compound, space group, functional, net magnetic moment [μB/atom]
NaFe3(SO4)2(OH)6, No. 5, r2SCAN+U, 0.00